Relaxed structures from a DFT study of an O vacancy near the interface of SiO2 on the polar faces of GaN

They can include metastable forms and reference structures, such as a clean host or a free molecule. Learned potentials proposed many of the starting structures, and made any amorphous part.

A reaction's end (Ga79H8N75O73Si33), relaxed in r2SCAN:
268
Lattice="11.4786 0 0 -0.4415 11.4701 0 0.483 -0.349 25.1699" pbc="T T T"
N 2.288 8.87 0.397
N 8.474 7.252 0.513
N 4.582 11.133 0.617
N 9.405 4.223 0.701
N 3.248 5.814 0.738
N 0.129 6.527 0.735
N 5.415 8.02 0.73
N 1.901 0.511 0.842
N 1.028 3.514 0.841
N 6.267 4.918 0.753
N 10.715 9.616 0.83
N 7.724 10.385 0.832
N 10.322 1.225 0.9
N 7.206 1.952 0.881
N 4.132 2.764 0.974
Ga 4.077 9.359 1.208
Ga 8.033 5.474 1.265
Ga 1.884 7.101 1.282
Ga 10.26 7.784 1.262
Ga 7.191 8.579 1.326
Ga 1.036 10.135 1.317
Ga 6.757 0.141 1.374
Ga 3.729 0.924 1.365
Ga 8.984 2.47 1.428
Ga 2.787 4.055 1.409
Ga 11.14 4.783 1.363
Ga 5.022 6.233 1.424
Ga 0.57 1.748 1.501
Ga 5.901 3.222 1.524
Ga 9.45 10.928 1.49
N 4.09 9.343 3.222
N 6.755 0.148 3.338
N 3.684 0.922 3.337
N 11.155 4.755 3.321
N 8.069 5.526 3.259
N 1.901 7.08 3.264
N 10.255 7.81 3.251
N 7.195 8.567 3.285
N 1.028 10.104 3.276
N 0.588 1.71 3.419
N 8.956 2.467 3.382
N 5.879 3.219 3.439
N 2.773 4.012 3.356
N 4.998 6.277 3.353
N 9.42 10.878 3.414
Ga 0.123 6.554 3.909
Ga 8.51 7.292 3.94
Ga 5.418 8.081 3.928
Ga 2.352 8.847 3.938
Ga 10.745 9.573 3.946
Ga 1.916 0.409 3.966
Ga 10.292 1.201 4.022
Ga 7.197 1.924 4.008
Ga 4.09 2.715 3.997
Ga 1.01 3.507 3.993
Ga 9.383 4.269 3.962
Ga 6.331 5.019 3.994
Ga 3.218 5.798 3.956
Ga 7.639 10.344 3.971
Ga 4.548 11.104 3.957
N 1.898 0.401 5.92
N 7.179 1.932 5.946
N 1.003 3.483 5.928
N 9.376 4.263 5.915
N 6.313 5.019 5.939
N 3.231 5.783 5.903
N 0.129 6.542 5.882
N 8.509 7.296 5.905
N 5.429 8.072 5.902
N 2.352 8.85 5.9
N 10.752 9.579 5.901
N 7.639 10.343 5.928
N 4.55 11.109 5.924
N 10.29 1.184 5.97
N 4.082 2.715 5.951
Ga 8.943 2.471 6.54
Ga 11.152 4.75 6.532
Ga 1.908 7.058 6.509
Ga 10.274 7.811 6.538
Ga 9.418 10.839 6.547
Ga 6.759 0.146 6.569
Ga 3.656 0.913 6.553
Ga 0.598 1.693 6.566
Ga 5.863 3.232 6.558
Ga 2.755 4.013 6.559
Ga 8.061 5.527 6.597
Ga 4.989 6.29 6.572
Ga 7.192 8.566 6.573
Ga 4.115 9.33 6.576
Ga 1.018 10.101 6.578
N 1.93 7.056 8.438
N 6.768 0.146 8.528
N 3.646 0.911 8.508
N 0.61 1.679 8.526
N 8.924 2.462 8.469
N 5.848 3.235 8.507
N 2.722 4.02 8.5
N 11.144 4.725 8.478
N 4.992 6.282 8.538
N 10.266 7.809 8.494
N 7.201 8.566 8.541
N 9.437 10.821 8.499
N 8.038 5.517 8.562
N 4.13 9.324 8.551
N 1.019 10.103 8.557
Ga 10.272 1.183 9.02
Ga 0.161 6.53 9.005
Ga 7.168 1.955 9.135
Ga 4.053 2.737 9.066
Ga 9.377 4.227 9.134
Ga 2.337 8.805 9.146
Ga 4.548 11.14 9.127
Ga 1.911 0.406 9.229
Ga 0.98 3.47 9.187
Ga 6.267 4.992 9.239
Ga 3.217 5.782 9.178
Ga 8.515 7.293 9.202
Ga 5.463 8.035 9.209
Ga 10.749 9.553 9.209
Ga 7.677 10.35 9.172
N 10.236 1.189 10.9
N 0.223 6.526 10.872
N 3.988 2.763 10.951
N 7.127 1.957 11.086
N 9.358 4.207 11.073
N 3.227 5.771 11.101
N 2.375 8.803 11.097
N 7.741 10.37 11.122
N 4.536 11.155 11.109
N 0.904 3.436 11.212
N 8.511 7.272 11.182
N 5.485 8.053 11.233
N 10.791 9.491 11.249
N 1.93 0.41 11.293
N 6.216 4.958 11.254
Ga 4.13 9.346 11.484
Ga 11.107 4.846 11.61
Ga 6.799 0.161 11.708
Ga 3.751 1.05 11.745
Ga 0.438 1.58 11.702
Ga 8.922 2.417 11.674
Ga 5.721 3.12 11.724
Ga 10.35 7.601 11.672
Ga 9.538 10.91 11.685
Ga 2.721 4.005 11.793
Ga 8.018 5.45 11.769
Ga 1.895 7.003 11.789
Ga 7.272 8.619 11.889
Ga 1.094 10.036 11.921
Ga 4.913 6.268 11.959
O 10.631 6.03 13.068
O 10.947 0.313 13.196
O 4.88 2.011 13.202
H 2.737 3.946 13.316
H 1.678 6.925 13.296
O 6.633 -0.18 13.446
O 8.924 1.977 13.436
O 8.174 5.294 13.559
O 7.403 8.924 13.686
O 1.452 9.752 13.668
O 4.79 6.352 13.788
Si 9.595 5.566 14.246
Si 9.809 0.913 14.259
Si 7.063 10.341 14.406
Si 4.948 2.386 14.806
O 8.483 11.109 14.76
O 6.049 3.6 14.866
O 3.149 8.054 14.912
Si 2.369 9.471 14.947
O 10.114 4.235 14.979
O 3.53 10.618 14.97
Si 3.917 6.646 15.114
O 3.49 2.875 15.303
O 2.805 5.457 15.322
O 9.607 6.814 15.28
O 10.562 1.662 15.478
O 0.958 3.484 15.676
O 6.09 10.212 15.712
O 5.409 1.169 15.757
Si 10.87 3.187 15.943
Si 2.478 3.985 15.907
O 7.352 5.813 16.028
Si 4.725 11.044 15.988
Si 6.767 4.281 16.154
O 1.514 9.533 16.305
Si 8.498 6.921 16.439
O 4.768 6.756 16.534
O 7.891 3.265 16.703
O 8.161 8.498 16.66
O 10.475 9.853 16.853
O 5.606 4.403 17.288
O 10.332 3.326 17.485
O 2.633 4.04 17.494
Si 0.467 9.565 17.506
Si 8.996 9.628 17.488
O 4.229 10.737 17.499
O 8.081 10.95 17.685
Si 5.256 5.894 17.837
O 9.092 6.442 17.866
Si 8.797 3.176 18.055
O 0.485 8.135 18.295
O 0.896 10.768 18.526
O 6.576 6.399 18.679
O 8.535 1.794 18.833
Si 2.713 4.802 18.891
O 4.035 5.767 18.9
Si 4.855 -0.241 19.032
Si 7.983 0.285 19.002
O 9.355 9.174 19.008
O 8.329 4.339 19.095
O 1.416 5.736 19.145
Si 8.115 5.95 19.068
O 6.394 0.218 19.172
O 3.969 1.103 19.251
Si 0.968 7.239 19.559
O 2.868 3.604 19.946
O 3.991 9.998 20.037
Si 1.182 -0.199 20.069
O 2.299 7.94 20.159
Si 3.143 2.049 20.285
O 8.128 11.05 20.346
O 1.682 1.316 20.355
Si 9.419 10.085 20.357
O 8.602 6.607 20.451
O 10.668 11.104 20.463
H 4.648 6.581 20.713
O 11.238 7.094 20.651
Si 2.828 9.265 20.927
O 1.603 10.311 21.035
Si 9.772 7.345 21.299
O 5.125 6.378 21.526
O 9.501 8.935 21.472
O 4.05 2.195 21.611
H 4.974 5.435 21.661
O 5.281 0.011 22.407
O 3.134 8.738 22.448
Si 4.871 1.508 22.813
O 9.652 6.757 22.828
O 6.097 2.305 23.516
O 4.894 4.522 23.534
O 2.501 5.671 23.492
O 5.489 8.83 23.492
O 9.838 2.282 23.595
O 8.417 4.447 23.641
O 11.166 4.631 23.579
O 0.859 7.863 23.604
O 1.121 1.245 23.736
O 6.984 6.525 23.704
O 7.716 -0.304 23.773
O 8.257 8.647 23.797
Si 2.18 8.757 23.775
O 1.755 10.318 23.806
Ga 5.546 10.596 23.798
O 9.876 10.686 23.8
Ga 0.766 6.048 23.938
Si 8.516 7.068 23.945
O 3.694 1.199 23.954
Si 9.854 3.817 24.045
Ga 6.626 4.083 23.958
Ga 10.86 0.913 24.099
Si 3.969 5.695 24.118
Si 5.615 7.388 24.115
Si 8.422 10.173 24.227
Si 2.345 0.378 24.259
H 7.643 1.586 25.025
H 1.492 3.087 24.989
H 11.141 9.348 24.979
H 4.68 2.438 25.128

A reaction's end (Ga79H8N75O73Si33), relaxed in r2SCAN:
268
Lattice="11.4786 0 0 -0.4415 11.4701 0 0.483 -0.349 25.1699" pbc="T T T"
N 2.342 8.766 0.449
N 8.54 7.232 0.528
N 3.22 5.752 0.642
N 4.596 11.086 0.602
N 9.352 4.165 0.67
N 6.221 4.902 0.691
N 0.117 6.439 0.734
N 1.897 0.418 0.84
N 5.566 8.068 0.825
N 10.736 9.548 0.844
N 10.333 1.185 0.899
N 7.188 1.922 0.877
N 4.101 2.714 0.932
N 1.004 3.441 0.851
N 7.762 10.382 0.869
Ga 8.007 5.437 1.234
Ga 4.093 9.324 1.233
Ga 3.719 0.869 1.33
Ga 4.992 6.223 1.347
Ga 1.875 7.031 1.281
Ga 10.308 7.723 1.292
Ga 1.074 10.037 1.294
Ga 6.756 0.11 1.382
Ga 8.976 2.417 1.421
Ga 2.758 4 1.4
Ga 11.105 4.703 1.358
Ga 7.314 8.584 1.422
Ga 0.59 1.676 1.49
Ga 5.874 3.198 1.485
Ga 9.501 10.892 1.506
N 8.063 5.496 3.234
N 4.106 9.307 3.233
N 6.763 0.114 3.343
N 3.691 0.884 3.317
N 2.777 3.977 3.341
N 11.145 4.706 3.318
N 4.99 6.255 3.297
N 1.908 7.026 3.258
N 10.275 7.766 3.271
N 7.238 8.542 3.344
N 1.043 10.052 3.276
N 0.6 1.665 3.413
N 8.958 2.427 3.376
N 5.876 3.192 3.406
N 9.443 10.842 3.428
Ga 3.23 5.76 3.947
Ga 0.134 6.5 3.913
Ga 5.435 8.044 3.921
Ga 2.362 8.8 3.933
Ga 1.927 0.36 3.955
Ga 10.305 1.17 4.022
Ga 7.193 1.9 3.996
Ga 4.092 2.675 3.979
Ga 1.012 3.464 3.982
Ga 9.373 4.23 3.953
Ga 6.32 4.996 3.963
Ga 8.535 7.244 3.961
Ga 10.767 9.534 3.956
Ga 7.661 10.33 3.995
Ga 4.554 11.073 3.957
N 1.906 0.37 5.913
N 7.181 1.911 5.936
N 4.087 2.687 5.935
N 1.009 3.454 5.918
N 9.377 4.236 5.907
N 6.315 4.996 5.915
N 3.242 5.753 5.893
N 0.139 6.508 5.883
N 8.521 7.262 5.917
N 5.44 8.041 5.896
N 2.362 8.816 5.896
N 10.761 9.548 5.909
N 7.65 10.324 5.944
N 4.556 11.082 5.922
N 10.297 1.159 5.969
Ga 3.662 0.887 6.546
Ga 8.946 2.445 6.534
Ga 5.865 3.212 6.546
Ga 2.76 3.985 6.549
Ga 11.156 4.718 6.528
Ga 1.919 7.026 6.505
Ga 10.286 7.78 6.544
Ga 6.764 0.127 6.569
Ga 0.608 1.665 6.56
Ga 8.061 5.496 6.596
Ga 4.996 6.264 6.569
Ga 7.201 8.54 6.571
Ga 4.125 9.302 6.569
Ga 1.03 10.071 6.575
Ga 9.431 10.815 6.551
N 1.939 7.034 8.434
N 6.772 0.132 8.526
N 3.652 0.894 8.5
N 0.616 1.66 8.52
N 8.929 2.445 8.463
N 5.851 3.222 8.497
N 2.726 4.002 8.492
N 11.148 4.704 8.474
N 4.999 6.264 8.534
N 10.274 7.787 8.496
N 7.208 8.548 8.538
N 4.138 9.306 8.545
N 9.446 10.804 8.5
N 8.04 5.497 8.56
N 1.027 10.082 8.554
Ga 10.277 1.167 9.017
Ga 0.17 6.509 9.003
Ga 7.171 1.942 9.129
Ga 4.057 2.72 9.058
Ga 9.381 4.211 9.133
Ga 2.346 8.784 9.139
Ga 4.553 11.124 9.12
Ga 1.916 0.389 9.222
Ga 0.985 3.451 9.184
Ga 6.271 4.976 9.242
Ga 3.225 5.762 9.177
Ga 8.521 7.274 9.2
Ga 5.47 8.018 9.206
Ga 10.756 9.534 9.207
Ga 7.683 10.333 9.166
N 10.239 1.181 10.896
N 3.991 2.755 10.942
N 0.233 6.515 10.87
N 7.13 1.953 11.078
N 9.363 4.201 11.073
N 3.234 5.759 11.101
N 2.382 8.791 11.088
N 7.747 10.362 11.115
N 4.539 11.147 11.104
N 0.907 3.426 11.211
N 8.516 7.263 11.179
N 5.492 8.046 11.229
N 10.794 9.481 11.244
N 1.933 0.401 11.282
N 6.219 4.954 11.259
Ga 4.136 9.337 11.48
Ga 11.111 4.839 11.609
Ga 6.805 0.156 11.693
Ga 3.752 1.043 11.732
Ga 0.44 1.57 11.702
Ga 8.926 2.411 11.669
Ga 5.724 3.116 11.722
Ga 10.356 7.591 11.671
Ga 9.543 10.902 11.681
Ga 2.726 3.994 11.793
Ga 8.022 5.444 11.773
Ga 1.903 6.993 11.787
Ga 7.278 8.613 11.885
Ga 1.099 10.027 11.901
Ga 4.915 6.268 11.967
O 10.634 6.044 13.061
O 10.952 0.318 13.194
O 4.885 2.057 13.201
H 2.741 3.94 13.319
H 1.699 6.923 13.297
O 6.644 -0.166 13.433
O 8.935 1.991 13.434
O 8.183 5.307 13.566
O 1.448 9.744 13.646
O 7.411 8.936 13.68
O 4.772 6.41 13.793
Si 9.606 5.584 14.248
Si 9.818 0.926 14.258
Si 7.068 10.354 14.397
Si 4.959 2.44 14.802
O 8.485 11.125 14.757
O 6.046 3.661 14.873
Si 2.366 9.514 14.931
O 3.542 10.652 14.899
O 10.146 4.254 14.966
O 3.124 8.086 14.967
Si 3.916 6.686 15.138
O 3.508 2.91 15.34
O 2.818 5.484 15.346
O 9.619 6.833 15.28
O 10.577 1.681 15.472
O 5.445 1.206 15.713
O 0.982 3.499 15.703
O 6.08 10.23 15.693
Si 10.89 3.206 15.941
Si 2.495 4.018 15.949
Si 4.723 11.09 15.931
O 7.358 5.858 16.034
Si 6.768 4.33 16.165
O 1.501 9.668 16.274
Si 8.507 6.961 16.435
O 4.782 6.796 16.548
O 8.151 8.535 16.637
O 7.9 3.313 16.698
O 10.438 9.916 16.798
O 5.619 4.453 17.31
O 4.178 10.841 17.433
O 10.345 3.357 17.477
O 2.636 4.094 17.539
Si 0.43 9.638 17.453
Si 8.969 9.686 17.453
O 8.038 10.997 17.649
Si 5.265 5.945 17.864
O 9.103 6.502 17.87
Si 8.812 3.219 18.045
O 0.465 8.182 18.192
O 0.811 10.822 18.508
O 6.593 6.442 18.703
O 8.554 1.834 18.819
Si 4.8 -0.084 18.945
Si 2.731 4.889 18.923
O 4.056 5.833 18.928
Si 7.939 0.348 18.957
O 9.343 9.242 18.975
O 6.345 0.365 19.081
O 8.355 4.383 19.089
Si 8.133 5.991 19.068
O 3.912 1.258 19.173
O 1.443 5.847 19.152
Si 0.954 7.352 19.497
Si 1.083 -0.075 20.02
O 2.864 3.714 20.012
O 3.925 10.178 19.954
O 2.222 8.14 20.112
O 1.56 1.46 20.205
Si 3.052 2.128 20.25
Si 9.352 10.148 20.328
O 8.033 11.074 20.303
O 11.021 -0.278 20.446
O 8.602 6.638 20.468
O 11.216 7.214 20.576
Si 2.768 9.473 20.855
O 1.555 10.526 21.026
Si 9.776 7.422 21.268
O 9.427 8.997 21.449
O 3.87 2.079 21.639
O 5.413 0.007 22.312
O 3.162 8.996 22.347
H 3.929 7.2 22.67
Si 4.789 1.409 22.772
O 9.753 6.846 22.811
O 4.848 4.668 23.3
O 3.287 6.885 23.323
O 5.89 2.314 23.544
O 10.929 4.607 23.486
O 5.521 8.792 23.478
O 9.808 2.161 23.599
O 8.279 4.245 23.553
O 0.93 7.627 23.555
O 1.155 1.058 23.678
O 2.147 4.706 23.734
O 7.177 6.523 23.682
Si 2.294 8.498 23.704
O 7.724 -0.31 23.818
O 8.232 8.655 23.849
Ga 5.548 10.594 23.77
O 9.898 10.628 23.814
O 3.715 0.889 23.929
Ga 6.495 4.067 23.892
Ga 0.683 5.836 23.929
O 1.675 10.043 23.928
Si 9.724 3.704 24.005
Si 3.588 5.33 24.005
Si 8.675 7.111 23.968
Ga 10.899 0.854 24.099
Si 2.324 0.138 24.241
H 5.014 6.523 24.304
Si 6.01 7.52 24.263
Si 8.441 10.186 24.273
H 7.649 1.544 25.021
H 1.515 3.087 24.994
H 11.181 9.283 24.992
H 4.684 2.37 25.084

A reaction's end (Ga79H8N75O73Si33), relaxed in HSE06:
268
Lattice="11.4786 0 0 -0.4415 11.4701 0 0.483 -0.349 25.1699" pbc="T T T"
N 2.292 8.87 0.406
N 8.477 7.256 0.519
N 4.585 11.136 0.631
N 9.407 4.226 0.71
N 3.252 5.813 0.749
N 0.133 6.529 0.747
N 5.419 8.022 0.745
N 6.267 4.917 0.761
N 10.718 9.617 0.839
N 7.725 10.385 0.847
N 1.905 0.51 0.854
N 10.322 1.229 0.91
N 7.208 1.953 0.893
N 1.031 3.515 0.852
N 4.133 2.763 0.981
Ga 4.08 9.362 1.215
Ga 8.033 5.477 1.266
Ga 1.888 7.101 1.289
Ga 10.264 7.785 1.27
Ga 7.195 8.579 1.333
Ga 1.039 10.134 1.323
Ga 6.759 0.143 1.384
Ga 3.732 0.924 1.375
Ga 8.985 2.473 1.435
Ga 2.79 4.054 1.417
Ga 11.142 4.784 1.37
Ga 5.025 6.234 1.431
Ga 0.572 1.748 1.506
Ga 5.901 3.222 1.531
Ga 9.454 10.931 1.494
N 4.091 9.345 3.228
N 6.757 0.15 3.346
N 3.685 0.924 3.345
N 11.157 4.757 3.327
N 8.07 5.528 3.261
N 1.904 7.082 3.268
N 10.257 7.811 3.256
N 7.198 8.569 3.291
N 1.031 10.104 3.281
N 0.589 1.711 3.423
N 8.957 2.47 3.387
N 5.88 3.221 3.444
N 2.775 4.014 3.361
N 4.999 6.279 3.358
N 9.422 10.88 3.418
Ga 0.125 6.556 3.911
Ga 8.512 7.293 3.942
Ga 5.42 8.083 3.93
Ga 2.354 8.849 3.941
Ga 10.747 9.575 3.947
Ga 1.917 0.41 3.968
Ga 10.293 1.203 4.024
Ga 7.198 1.927 4.01
Ga 4.091 2.717 4
Ga 1.012 3.509 3.995
Ga 9.384 4.272 3.963
Ga 6.333 5.022 3.995
Ga 3.22 5.8 3.958
Ga 7.641 10.345 3.972
Ga 4.549 11.105 3.96
N 1.899 0.403 5.92
N 7.18 1.935 5.946
N 1.004 3.485 5.928
N 9.377 4.266 5.915
N 6.314 5.022 5.938
N 3.231 5.785 5.903
N 0.13 6.545 5.883
N 8.51 7.298 5.905
N 5.43 8.074 5.904
N 2.353 8.852 5.901
N 10.752 9.58 5.901
N 7.641 10.345 5.928
N 4.55 11.11 5.926
N 10.291 1.186 5.97
N 4.083 2.717 5.952
Ga 8.944 2.473 6.536
Ga 11.153 4.753 6.529
Ga 1.909 7.06 6.507
Ga 10.274 7.813 6.537
Ga 9.419 10.841 6.543
Ga 6.761 0.148 6.565
Ga 3.657 0.915 6.551
Ga 0.599 1.695 6.563
Ga 5.864 3.235 6.555
Ga 2.756 4.015 6.556
Ga 8.062 5.53 6.594
Ga 4.989 6.292 6.569
Ga 7.193 8.568 6.569
Ga 4.116 9.332 6.574
Ga 1.019 10.103 6.575
N 1.929 7.058 8.435
N 6.768 0.15 8.521
N 3.646 0.914 8.503
N 0.611 1.681 8.521
N 8.925 2.465 8.463
N 5.848 3.239 8.502
N 2.722 4.022 8.496
N 11.144 4.728 8.473
N 4.992 6.284 8.533
N 10.265 7.811 8.491
N 7.201 8.569 8.535
N 4.129 9.327 8.55
N 9.437 10.823 8.493
N 8.037 5.521 8.557
N 1.018 10.105 8.55
Ga 10.272 1.185 9.009
Ga 0.16 6.532 8.999
Ga 7.168 1.958 9.125
Ga 4.053 2.74 9.057
Ga 9.376 4.231 9.125
Ga 2.334 8.808 9.138
Ga 4.549 11.145 9.118
Ga 1.911 0.407 9.221
Ga 0.979 3.473 9.179
Ga 6.267 4.996 9.234
Ga 3.217 5.785 9.17
Ga 8.515 7.295 9.195
Ga 5.465 8.036 9.2
Ga 10.75 9.556 9.202
Ga 7.677 10.353 9.162
N 10.236 1.192 10.887
N 3.988 2.766 10.941
N 0.218 6.528 10.866
N 7.125 1.961 11.074
N 9.357 4.211 11.063
N 3.226 5.775 11.093
N 2.373 8.809 11.087
N 7.742 10.376 11.111
N 4.535 11.158 11.097
N 0.898 3.439 11.201
N 6.216 4.962 11.248
N 8.51 7.277 11.174
N 5.484 8.057 11.22
N 10.791 9.494 11.24
N 1.931 0.413 11.282
Ga 4.13 9.349 11.457
Ga 11.102 4.849 11.6
Ga 6.798 0.166 11.692
Ga 3.749 1.054 11.729
Ga 0.439 1.584 11.683
Ga 8.922 2.42 11.656
Ga 5.72 3.124 11.71
Ga 10.347 7.606 11.659
Ga 9.539 10.915 11.669
Ga 2.717 4.007 11.776
Ga 8.019 5.454 11.761
Ga 1.893 7.007 11.773
Ga 4.911 6.273 11.949
Ga 7.269 8.627 11.875
Ga 1.094 10.04 11.915
O 10.624 6.034 13.059
O 10.945 0.323 13.176
O 4.869 2.027 13.193
H 2.728 3.939 13.305
H 1.669 6.934 13.285
O 6.631 -0.164 13.431
O 8.937 1.988 13.416
O 8.18 5.294 13.55
O 7.392 8.946 13.668
O 1.465 9.756 13.661
O 4.771 6.367 13.776
Si 9.812 0.922 14.239
Si 9.596 5.568 14.24
Si 7.06 10.36 14.388
O 8.481 11.123 14.735
Si 4.936 2.387 14.799
O 6.041 3.593 14.876
O 3.126 8.043 14.923
Si 2.36 9.464 14.95
O 10.121 4.243 14.977
O 3.528 10.598 14.988
Si 3.904 6.642 15.107
O 3.48 2.879 15.299
O 2.796 5.451 15.306
O 9.596 6.809 15.279
O 10.564 1.667 15.458
O 5.385 1.166 15.745
O 0.954 3.48 15.681
O 6.096 10.231 15.697
Si 10.866 3.186 15.937
Si 2.47 3.987 15.903
O 7.347 5.801 16.029
Si 4.724 11.043 15.988
Si 6.761 4.273 16.16
O 1.494 9.529 16.298
Si 8.492 6.907 16.441
O 4.759 6.739 16.525
O 7.885 3.26 16.708
O 8.158 8.481 16.675
O 10.466 9.835 16.857
O 5.603 4.397 17.292
O 10.324 3.313 17.477
O 2.624 4.059 17.487
Si 0.457 9.549 17.505
Si 8.991 9.614 17.497
O 4.251 10.739 17.505
O 8.079 10.935 17.694
Si 5.254 5.889 17.83
O 9.086 6.422 17.862
Si 8.794 3.167 18.053
O 0.486 8.118 18.289
O 0.883 10.748 18.527
O 6.575 6.387 18.671
O 8.532 1.784 18.828
Si 2.718 4.802 18.891
O 4.037 5.767 18.897
Si 4.868 -0.254 19.041
Si 7.99 0.276 19.007
O 9.36 9.172 19.015
O 8.329 4.326 19.097
Si 8.11 5.934 19.064
O 6.405 0.202 19.191
O 1.424 5.732 19.167
O 3.982 1.086 19.267
Si 0.962 7.234 19.563
O 2.886 3.593 19.93
O 4.002 9.98 20.037
Si 1.187 -0.202 20.062
O 2.278 7.952 20.167
O 1.678 1.318 20.324
Si 3.144 2.04 20.28
O 8.146 11.055 20.349
O 8.597 6.596 20.443
Si 9.426 10.08 20.361
O 10.682 11.085 20.477
O 11.226 7.089 20.646
H 4.69 6.52 20.692
Si 2.831 9.266 20.93
O 1.63 10.336 21.031
Si 9.76 7.337 21.294
O 5.157 6.371 21.518
O 9.49 8.925 21.469
O 4.026 2.183 21.621
H 5.005 5.443 21.72
O 5.29 0.022 22.423
O 3.127 8.741 22.453
Si 4.863 1.512 22.819
O 9.634 6.76 22.824
O 6.08 2.319 23.519
O 4.903 4.543 23.535
O 2.511 5.68 23.511
O 5.474 8.836 23.525
O 9.851 2.295 23.604
O 11.16 4.647 23.594
O 0.868 7.863 23.624
O 8.416 4.449 23.66
O 6.985 6.536 23.722
O 7.717 -0.302 23.798
O 1.125 1.24 23.758
O 8.256 8.653 23.81
Si 2.185 8.757 23.785
O 1.762 10.317 23.821
Ga 5.548 10.604 23.811
O 9.872 10.693 23.823
O 3.696 1.194 23.967
Ga 6.626 4.085 23.966
Ga 0.777 6.049 23.952
Si 8.515 7.075 23.952
Ga 10.861 0.918 24.108
Si 9.855 3.826 24.056
Si 3.976 5.702 24.134
Si 5.619 7.395 24.137
Si 8.422 10.176 24.246
Si 2.349 0.376 24.274
H 7.645 1.584 25.039
H 1.495 3.084 25.003
H 11.145 9.349 24.991
H 4.68 2.429 25.137
